DFT results

Q: What does rev-vdW-DF2 give for the reaction Ti(N(CH3)2)2(NH2)(Cp)* → Ti(N(CH3)2)2(Cp)* + NH2* on N/Ti-terminated TiN(100)?
A: The TS Ti···N distance (bond cleavage) is 3.13 Å, the rigid-slab imaginary frequency at the first-order saddle point, given as a positive number is 96 cm-1, the net QTAIM charge on the adsorbate in the transition state is -0.65 e and the zero-point energy contribution to the forward activation barrier is 0.03 eV.